Computed values

Formula, Space group, Theory, Result
tetragonal MgTaVO6, "P4_2nm, No. 102", DFT (r2SCAN), r²SCAN bandgap excluding SOC 1.34 eV
tetragonal EuYb2SbBr3, "P4/mmm, No. 123", r2SCAN+rVV10, principal component of the electric field gradient at the europium site -16.8 ×10²¹ V/m²; EFG asymmetry parameter η at the Eu site 0.00; abs(CQ) for Eu 366 MHz; highest zero-field quadrupole resonance frequency of the Eu nuclei 110 MHz; principal component of the electric field gradient at the antimony site -4.09 ×10²¹ V/m²; EFG asymmetry parameter η at the Sb site 0.00
orthorhombic Cs2PdBr3Cl, "Amm2, No. 38", hybrid DFT (HSE06), calculated minimum direct band gap 2.86 eV; calculated band gap in the presence of spin-orbit coupling 2.76 eV; calculated spin-orbit-corrected direct band-gap energy 2.76 eV
trigonal Y2Pd3PtIn2, "P3m1, No. 156", DFT (r2SCAN), Im ε_inter at ħω = 3 eV 8.9; Im ε_inter at ħω = 5 eV 7.9
Zr4Rh7Ga6, Im-3m, DFT (r2SCAN), free-carrier plasma energy without interband screening 3.08 eV; lowest bulk plasmon energy 15.21 eV; solar absorptivity of the opaque material 44 %; visible transmittance T_vis at a film thickness of 10 nm 14 %; absorptive part ε2 of the interband dielectric function averaged from 800 to 2500 nm 27
bazirite (barium zirconium silicate), -, DFT (r2SCAN), 2p orbital population per O atom (occupied states) 5.1; band center ε_2p − E_VBM of occupied O states -2.45 eV
orthorhombic TiMo3Mn2B4, "Amm2, No. 38", DFT (r2SCAN), volume scaling exponent of the magnetic moment 1.84; incompressibility K 248 GPa
monoclinic Nd2(CN2)3 (neodymium carbodiimide), "C2/m, No. 12", DFT (r2SCAN), E_form -0.89 eV per atom
Y4PTe2S, P2/m, r2SCAN+rVV10, barycentre of the filled part of the Te 5p band referenced to the Fermi energy -4.02 eV; 3p orbital population per S atom (occupied states) 4.6; barycentre of the filled part of the S 3p band referenced to the Fermi energy -5.47 eV
V2GaN, R3m, DFT (r2SCAN), Fermi-level density of states 0.62 per eV per atom
tetragonal Mg2Pt9Sb, "P4/mmm, No. 123", DFT (r2SCAN), unscreened plasma frequency 3.81 eV; root mean square (RMS) electron velocity on the Fermi surface 3.71 ×10⁵ m/s; figure of merit ρ0λ 13.8 ×10⁻¹⁶ Ω m²; lowest plasma frequency ωp 2.85 eV; maximum plasma energy ħω_p 4.21 eV; product of bulk resistivity and mean free path (ρ0λ) along the optimal axis 11.4 ×10⁻¹⁶ Ω m²
monoclinic Gd4Po3S4, "C2/m, No. 12", r2SCAN+rVV10, electron density-of-states effective mass 1.3 m₀; effective density of states in the conduction band at room temperature 3.6e+19 cm⁻³; energy offset of the next same-spin conduction band 0.52 eV; hole eff. mass 0.43 m₀; DOS effective mass m*_DOS (holes) 1.2 m₀; Nv at room temperature 3.4e+19 cm⁻³
monoclinic RbLiWO4, "Cc, No. 9", DFT (r2SCAN), valence-band separation Ev1 − Ev2 0.00 eV
orthorhombic Ba5As2OS, "Cmc2_1, No. 36", r2SCAN+rVV10, elastic modulus c44 12.7 GPa; elastic modulus c55 31.4 GPa; elastic modulus c66 23.7 GPa
TaP2NCl12, C2/c, r2SCAN+rVV10, 3p orbital population per Cl atom (occupied states) 5.2; band center ε_3p − E_VBM of occupied Cl states -2.14 eV
monoclinic MnTi2Se6, "C2/m, No. 12", r2SCAN+rVV10, volume scaling exponent of the magnetic moment 0.07; incompressibility K 28.1 GPa